First-principles data

* a-In-Zn-O (In:Zn = 1:1) containing an Cl_i defect, at a site where it rests at charge -1 as a chloride ion, with Cl bonded to Zn at 2.33 Å, Zn at 2.48 Å, Zn at 2.48 Å, In at 2.90 Å, Fermi level at the conduction band minimum, against ½Cl2: DD-PBE0 (remark: a learned potential made the glass; not checked against measurements; one site in one model; includes a lasting rearrangement of the glass) formation energy in charge state -1 -0.34 eV
* bare Mo(110) slab, reaction [C4H10N]* + MoCl5 → Cl* + [C4H10N]MoCl4* at a full inhibitor layer of butylamine (bound by BuNH2 → C4H10N* + ½ H2; 5.9 per nm²), less one molecule per cell,, 1.54 nm² surface unit cell: r2SCAN+rVV10 (remark: not checked against measurements; the top may be a constrained point on the way into the layer) TS energy relative to separated reactants -1.62 eV
* bare W(110), reaction [C2H6N]* + HfCp2Cl2 → Cl* + [C2H6N]Hf(C5H5)2Cl (HfCp2Cl2 = dichlorobis(cyclopentadienyl)hafnium) at a full inhibitor layer of bis(dimethylamino)dimethylsilane (bound by SiMe2(NMe2)2 → SiC4H12N* + C2H6N*; 1.3 per nm²), 1.48 nm² cell: rev-vdW-DF2//r2SCAN+rVV10 (remark: not checked against measurements; from a constrained structure, not a true saddle) TS energy relative to separated reactants 1.47 eV, E$_{TS}$ − E$_{IS}$, with the adsorbed state as initial state (IS) 1.80 eV
* cubic SrTiO3 in Pm-3m, B on O's site, with the pure elements as reservoirs: rev-vdW-DF2 with HSE06 band edges (remark: an unsure finite-size correction; not checked against measurements) defect formation enthalpy with the Fermi energy at midgap -0.62 eV, favored charge state for the Fermi level at the gap center 5 e